Simulation summary

Within PBEsol, the (110) facet of MnPd3Al4 intermetallic [P4/mmm, no. 123] (d_slab = 4.2 Å) is found to have a calculated band gap of 0.00 eV.

A Ni-on-Co substitution (NiCo) in Y5Co2Pt intermetallic [Fmmm, no. 69] (substituted fraction x = 1/8) was studied in HSE06, where its substitution energy E_sub equals -1.29 eV.

Within vdW-DF2, a neutral Mg-on-Ga antisite defect (MgGa) in magnesium yttrium gallium sulfide (MgYGaS4) [Imma, no. 74] (28-atom supercell) (remark: doubtful) is found to have a net spin magnetisation per cell of 0.147 Bohr magnetons and a maximum site-projected spin moment of 0.018 Bohr magnetons.

Within r2SCAN, ordered CdSiSb1.5As0.5 [C2, no. 5] is found to have a harmonic mean of the directional hole effective masses of 0.096 mₑ, a Voigt–Reuss–Hill shear modulus of 27.58 GPa, an E_Hill of 70.86 GPa, a CdSiAs2–CdSiSb2 mixing energy (I-42d endmembers as reference) of 12.96 meV per atom, an isotropic Poisson ratio (VRH) of 0.285 and a polycrystalline longitudinal sound velocity of 4.190 km s⁻¹.

Within HSE12s, a Li-on-Zn substitution (LiZn) in Y2ZnAl intermetallic [Amm2, no. 38] (substituted fraction x = 1/6) is found to have a mean density of states in a window of roughly ±0.4 eV centred on EF of 0.789 states/eV per atom.

A Sb-on-W substitution (SbW) in WMo2Se2Te4 [P-6m2, no. 187] (substituted fraction x = 1/4) was studied in DD-r²SCANH, where its calculated energy separation between the highest filled and lowest empty states equals 0.000 eV.

Mg2GeSe4 [Fd-3m, no. 227] was studied in CAM-B3LYP, where its calculated band gap equals 2.85 eV. When Mg2GeSe4 (orthorhombic, Pnma) is measured, the band gap is 2.02 eV (single crystal).

A Sb-on-Ti substitution (SbTi) in L12 TiPd3 (substituted fraction x = 1/8) was studied in r2SCAN, where its a-axis length equals 3.914 angstrom, its avg. dopant–NN distance (12 neighbors) equals 2.824 angstrom and its change in cell volume per atom equals 1.248 %.

Within AM05, TiIrRh2 intermetallic [P4/mmm, no. 123] is found to have a mean density of states in a window of roughly ±0.4 eV centred on EF of 0.857 states/eV per atom.

Within PBEsol, the (10-11) facet of Ru4Ir intermetallic [R-3m, no. 166] (d_slab = 6.9 Å) is found to have a mean density of states in a window of roughly ±0.2 eV centred on EF of 1.325 states/eV per atom.

Within r2SCAN, the (101) surface of FeRh3Al2 [P4/mmm] (5.6 Å film) is found to have a net magnetization of 0.74 μ_B/atom.

Within rVV10, a sheet of In3Ga3S2Te4 [Cm] (1 layer) is found to have an IP of 5.43 eV.